Calculated properties

gallium aluminum oxide (Ga7AlO12) [R-3], (0001) facet by r²SCAN+rVV10 -> IP 7.0 eV